Simulation summary

[GGA-PBEsol] LaPtP (P-6m2) (remark: without LO-TO splitting): ω_max(Γ) = 270 cm-1